Calculated properties

gaseous GeEtCl3⁻, doublet, anion of: trichloro(ethyl)germane | ωB97X-D3(BJ) | largest Cl–Ge–Cl bond angle: 150 deg
gaseous GeCl3Br⁺, doublet, cation of: bromotrichlorogermane | ωB97X-D3(BJ) | largest Cl–Ge–Cl bond angle: 118 deg
gaseous Ge(CH2SiMe3)Cl3⁺, doublet, cation of: trichloro(trimethylsilylmethyl)germane | ωB97X-D3(BJ) | largest Cl–Ge–Cl bond angle: 112 deg